DFT results

| crystal | case | theory | remark | Ga 2p core-level binding energy shift relative to the Ga average in the defect-free film [eV] |
|---|---|---|---|---|
| a-In–Ga–Zn–O with cation ratio In:Ga:Zn = 3:2:1 | Ga atom (neighbours O at 1.83, 1.83, 1.84 and 1.88 Å; nearest metal Ga at 2.91 Å), defect-free, quenched sample 3 | r²SCAN ΔSCF | not checked against measurements; a learned potential made the glass | -0.04 |